rev-vdW-DF2//r2SCAN+rVV10 gives silicon (111), monolayer hydrogen-terminated (one H per top Si atom), after 7.8 H per nm² are replaced by iodine (simulation cell with a 1.15 nm² cross-section parallel to the surface) (remark: r2SCAN+rVV10 missed its lab check on level shifts) a ΔE$_{vac}$ vs. the unmodified surface (referenced to the potential deep in the slab) of 0.27 eV.